DFT results

Crystal, Symmetry, System, Theory, Largest displacement of a host atom [Å]
Rb₄Au₂O, "C2/m, no. 12", "neutral Au vacancy defect, 35 atoms/cell", DFT-r2SCAN, 0.172